{"formula": "β-Mg₃As₂", "sg": "P3̄m1, No. 164", "xc": "hybrid DFT (HSE06)", "calculated direct band gap [eV]": 1.70, "calculated fundamental gap including spin–orbit effects [eV]": 1.49, "calculated density [g/cm3]": 3.49, "energy relative to competing phases [meV per atom]": 24, "observed": "Mg3As2 (cubic, Ia-3): band gap = 2.6 eV; Mg3As2 (phase not stated): density = 3.148 g/cm³ (298 K, cubic)"}